First-principles data

Formula & System & Functional & Remark & Shortest adsorbate–surface C–Ta distance [angstrom] & Shortest adsorbate–surface C–N distance [angstrom] & Largest Δd(C-F) on adsorption [angstrom] \\
\hline
distorted cubic TaN(100), bare, with adsorbed CF & molecular adsorption, coverage 0.65 nm⁻² & r2SCAN+rVV10 & distant slab atoms move, so it may depend on the cell's size; the thin slab distorts; the surface is metastable, as it has a lower form; at best metastable, as a reacted form is lower in r2SCAN+rVV10 & 2.17 & 1.44 & 0.127 \\